Ca6ZnGa3 (space group P21/m) by r2SCAN => average net Bader charge per Ca atom 1.23 e, average net Bader charge per Zn atom -2.00 e, average net Bader charge per Ga atom -1.79 e
Ag3LiMn2O6 (space group C2/m, monoclinic) by r²SCAN+U => average net Bader charge per Li atom 0.90 e, average net Bader charge per Ag atom 0.55 e, average net Bader charge per Mn atom 2.00 e, average net Bader charge per O atom -1.09 e